Q: What does PBE give for rhombohedral In<sub>2</sub>Al<sub>2</sub>BN<sub>5</sub> in #160?
A: The average electron effective mass is 0.15 m₀.

Task: estimate the PBEsol result for ScTaO4 in P21.
Answer: average electron effective mass 1.94 m₀

Task: estimate the RPBE result for cubic CaZrO3 in Pm-3m (at 1.5 GPa).
Answer: average electron effective mass 0.53 m₀

Q: What does PBEsol give for monoclinic Rb<sub>2</sub>GeSe<sub>3</sub> in #12 (+3% biaxial strain in the (001) plane)?
A: The average electron effective mass is 1.02 m₀.

Task: estimate the PBE result for monoclinic ordered Sn<sub>0.5</sub>Si<sub>0.5</sub>O<sub>2</sub> in #3 (+1.5% uniaxial strain along [010], other dimensions held).
Answer: average electron effective mass 0.52 m₀

Q: What does r2SCAN+D3(BJ) give for tetragonal KAg<sub>2</sub>PS<sub>4</sub> in #121 (at 6 GPa)?
A: The average electron effective mass is 0.84 m₀.

Task: estimate the PBE result for monoclinic Li<sub>2</sub>AgAl<sub>3</sub>O<sub>6</sub> in #12 (-0.8% biaxial strain in the (001) plane).
Answer: average electron effective mass 0.46 m₀

Task: estimate the PBE result for monoclinic Ti<sub>3</sub>SiO<sub>8</sub> in #10.
Answer: average electron effective mass 0.98 m₀

Q: What does mBJ give for monoclinic Hf<sub>2</sub>ZrGeO<sub>8</sub> in #8?
A: The average electron effective mass is 1.27 m₀.

Q: What does GLLB-SC give for B4 magnesium selenide?
A: The average electron effective mass is 0.24 m₀.

Q: What does r2SCAN+rVV10 give for orthorhombic Sc<sub>2</sub>AlN<sub>3</sub> in #71?
A: The average electron effective mass is 0.34 m₀.

Task: estimate the PBE+D3(BJ) result for Zn2As2O7 in C2/m (+1.2% biaxial strain in the (010) plane).
Answer: average electron effective mass 0.27 m₀